1. Mg2CdZn2Te5 [Imm2], (010) surface, 8.9 Å film: PBEsol electron affinity 3.55 eV
2. Ga2SeS [P-3m1, trigonal], isolated sheet, 4-layer slab: HSE06@PBE electron affinity 3.56 eV
3. tolbachite (CuCl2), isolated sheet, 2-layer slab: PBE+D3(BJ) electron affinity 6.45 eV
4. In3P2Sb [I-4m2, tetragonal], (100) surface plane, 4.3 Å thick layer: HSE06 electron affinity 3.34 eV
5. Li2HfF6 [P-31m, trigonal], (11-20) surface plane, 10.1 Å thick layer: PBE electron affinity 2.83 eV
6. CdZnO2 [Pmn2_1, orthorhombic], (010) surface plane, 6.1 Å thick layer: PBEsol electron affinity 5.66 eV
7. Al2PSb [Cm, monoclinic], (010) surface plane, 8.3 Å thick layer: LDA electron affinity 4.30 eV
8. bridgmanite (MgSiO3), (001) surface plane, 9.5 Å thick layer: HSE06@PBE electron affinity 2.61 eV
9. alpha-LiAlO2 [R-3m], (11-20) surface, 12.7 Å film: TPSS electron affinity 2.08 eV
10. hexagonal CsMgCl3 [P63/mmc], (11-20) surface, 7.4 Å film: PBE electron affinity 2.02 eV
11. InS [R3m, rhombohedral], isolated sheet, 1L: LDA electron affinity 4.76 eV
12. InGa4As4Sb [R3m, rhombohedral], (11-20) surface plane, 8.3 Å thick layer: PBEsol electron affinity 4.01 eV